Computed values

When the (10-10) surface plane of Zn2Au2MgBa in P-3m1 (11.7 Å thin film) is calculated with HISS, the calculated energy gap is 0.00 eV. When Y2CS in P63/mmc is calculated with DFT-PBEsol, the lowest zone-center optical phonon frequency (negative if imaginary) is 65.51 cm-1. We ran DFT (r2SCAN) on the (110) surface of NbRuNiAl in F-43m (4.3 Å film) and found that its electron work function is 4.35 eV. When the (010) surface plane of In3Mg2Ca3 in Immm (7.4 Å thin film) is calculated with HSE12s (remark: doubtful), the electronic DOS in a window of about ±0.2 eV centered on the Fermi energy is 0.686 states/eV per atom. We ran DFT (r2SCAN) on a (010)-oriented film of Pd3MgP (film thickness ~8 Å, plane indexed on the ordered lattice, Li replacing the outermost Mg atoms) and found that its electron work function is 4.39 eV. When ordered Ag2Mo0.5W0.5O4 in F-43m is calculated with SCAN+rVV10, the harmonic mean of the directional hole effective masses is 2.341 m₀. When the (110) surface of Na2LiRhH6 in Fm-3m (10.2 Å film) is calculated with WC, the EA is 2.67 eV. We ran r2SCAN+rVV10 on a sheet of MoTe2 in P-6m2 (4 layers) and found that its harmonic mean of the directional hole effective masses is 0.630 m₀. When a nanosheet of Pt3MnO8 is calculated with EV93, the valence band maximum below the vacuum level is 6.58 eV. We ran DFT-PBEsol on the (100) surface plane of TaZr3N2 in Cmcm (11.4 Å thin film) and found that its electron work function is 3.36 eV. We ran DFT (LDA) on the (0001) surface plane of Al4Cu in R-3m (11.1 Å thin film) and found that its electronic DOS in a window of about ±0.2 eV centered on the Fermi energy is 0.362 states/eV per atom. When ordered Cd0.4Hg0.6S0.6Se0.4 in Imm2 is calculated with DFT (r2SCAN), the cell length a is 4.257 Å, the cell length b is 4.261 Å and the length of lattice vector c is 29.91 Å. We ran r2SCAN+rVV10 on the (010) surface plane of Ni3PtSi4 in P21/m (8.5 Å thin film) and found that its electron work function is 4.84 eV. We ran BLYP+D3 on ordered Sn0.25Ge0.5Si0.25O2 in Cmmm and found that its calculated maximum bandgap in the neighbourhood of the Fermi energy is 1.694 eV and its calculated E_gap (HOMO-LUMO) is 1.694 eV. We ran DFT-PBEsol on the (0001) surface plane of Pt3Mn in P63/mmc (9.0 Å thin film) and found that its electronic DOS in a window of about ±0.2 eV centered on the Fermi energy is 1.158 states/eV per atom, its degree of spin polarisation around E_F is 10.19 % and its maximum site-projected spin moment is 3.945 μ_B. When lithium at the copper position (Li_Cu) (site 1 of 3) in AlCu3Ca4 in Pmm2 (sublattice concentration 1/12) is calculated with hybrid DFT (HSE06), the electronic DOS in a window of about ±0.4 eV centered on the Fermi energy is 0.554 states/eV per atom. We ran r2SCAN+D3(BJ) on cadmium at the indium position (Cd_In) (site 2 of 6) in In6Se5S in P3m1 (sublattice concentration 1/18) and found that its cell length a is 4.020 Å, its length of lattice vector c is 24.76 Å, its average distance from the dopant site to its 4 nearest neighbors is 2.667 Å and its relative change in mean atomic volume is -0.375 %. When ZnLiKO2 in C2/m is calculated with DFT (r2SCAN), the cell length a is 10.76 Å, the cell length b is 3.331 Å and the length of lattice vector c is 8.196 Å. We ran LAK on tantalum at the tungsten position (Ta_W) in WMg3N4 in Pmn21 (sublattice concentration 1/4) and found that its total magnetization of the cell is 1 μ_B and its maximum site-projected spin moment is 0.170 μ_B. When Ru2CoCuAl4 in P4mm is calculated with hybrid DFT (HSE06), the magnetic moment is 0.12 μB/atom. We ran DFT (LDA) on Ag2Au3 in P4/m and found that its electronic DOS in a window of about ±0.2 eV centered on the Fermi energy is 0.253 states/eV per atom. We ran rVV10 on TaW2VS8 in P3m1 and found that its electronic DOS in a window of about ±0.4 eV centered on the Fermi energy is 0.291 states/eV per atom, its degree of spin polarisation around E_F is -18.08 % and its maximum site-projected spin moment is 0.800 μ_B. When a neutral vacant boron site (Va_B) (site 5 of 6) in B3P2Sb in P3m1 (48 atoms per supercell, pure elements as reference) is calculated with DFT (r2SCAN), the E_f is 3.41 eV. We ran hybrid DFT (HSE06) on Ta2TiSe4 in C2/m and found that its electronic DOS in a window of about ±0.2 eV centered on the Fermi energy is 0.125 states/eV per atom, its degree of spin polarisation around E_F is -29.84 % and its maximum site-projected spin moment is 1.267 μ_B. When Sn2AgAs3 in Cc is calculated with hybrid DFT (HSE06) (remark: doubtful: it includes the strain energy of another functional's geometry), the formation energy per atom is -0.05 eV per atom. We ran MACE-MPA-0 (machine-learned potential) on substitutional palladium (Pd_Ge) in Ge in P-3m1 (sublattice concentration 1/36) and found that its ΔE_sub is 0.32 eV. We ran HISS on CsCaSbBr6 in P312 and found that its calculated energy gap is 4.14 eV. When Bi2WO6 in Aea2 is calculated with mTASK, the calculated energy gap is 2.86 eV. When AlGa3N3P in R3m is calculated with DFT-PBEsol, the G_H is 81.79 GPa, the VRH Young's modulus is 207.4 GPa, the C11 is 280.5 GPa, the C12 is 95.80 GPa and the C13 is 73.29 GPa. When Sc4GeTe3 in Cmmm is calculated with r2SCAN+SOC, the electronic DOS in a window of about ±0.4 eV centered on the Fermi energy is 0.497 states/eV per atom. When La2PoTe in P4/mmm is calculated with AM05+SOC (remark: doubtful: it includes the strain energy of another functional's geometry), the alloy formation enthalpy from the Fm-3m parent compounds LaPo and LaTe is 8.828 meV per atom. We ran DFT (r2SCAN) on a neutral vacant zinc site (Va_Zn) in ZnCuPdLa in R3m (32 atoms per supercell, pure elements as reference) and found that its E_f is 1.41 eV.